Computed values

Formula  System  Method  Remark  Result
α-cristobalite SiO₂(101) with a single-silanol density of 4.9 nm⁻²  reaction Y-O-H* + AlMe3 → Y-O-AlMe2* + CH4 (next cycle's ligand exchange; following O-H* + YCp3 → O-Y(C5H5)2* + CpH and then O-Y(C5H5)2* + H2O → O-Y(C5H5)(OH)* + CpH and then O-Y(C5H5)(OH)* + H2O → O-Y(OH)2* + CpH; the grafted Y is bonded to three O and one OH of the surface), in-plane supercell area of 1.63 nm²  HSE06-D3(BJ)//r²SCAN+rVV10 with a ωB97M-V cluster correction  r2SCAN+rVV10 missed its lab check on barriers; a surface group had already gained or lost an atom, unlike in the equation; the starting fragment isn't quite the equation's  E(TS) − E(adsorbed reactants) 1.37 eV; ΔE‡ relative to separated reactants -0.73 eV; activation barrier for the reverse reaction, starting from the adsorbed products 1.78 eV
borosilicate glass with an atomic ratio B:Si = 4:15 (modeled as Si₃₀B₈O₇₂)  reaction Si-O + NH3 → Si-NH2 + H-O of one molecule with one Si-O bond, 3-bond average, typical sites  PBE0-D3(BJ) on r²SCAN+rVV10 geometries  barely checked against measurements; the glass is a bond-switching model; probably about 0.2 eV too low, to judge by coupled cluster on molecules; at some sites it includes the molecule's move from another atom, where it may react more easily  transition-state energy above the molecule's lowest state beside the bond 2.07 eV
Si(100)-(2×1), with one H on each dimer atom  etch step (*Si)2(*SiH)Si• + CF4(g) → (*Si)2(*SiH)SiF + CF3(g) (the dangling bond taking F from CF4), 1.18 nm² cell  r²SCAN+rVV10  this method missed its lab check on barriers; semilocal DFT tends to lower or remove radicals' barriers  E(TS) − E(adsorbed reactants) 1.31 eV; E(TS) − E(separated reactants) 1.13 eV; E_a,rev (from adsorbed products) 1.57 eV; largest forward energy span between any two states of the reaction profile, including desorption 1.31 eV
organosilica glass (SiCOH) with Si:CH3 = 3:1 (model composition Si₃₀C₁₀O₅₅H₃₀)  reaction Si-CH3 + CH3OH → Si-OCH3 + CH4 of one molecule with one Si-CH3 bond, via the lowest-energy TS located among the bonds studied  rev-vdW-DF2 on r²SCAN+rVV10 geometries  barely checked against measurements; the glass is a bond-switching model; probably about 0.2 eV too low, to judge by coupled cluster on molecules  transition-state energy above the molecule's lowest state beside the bond 1.77 eV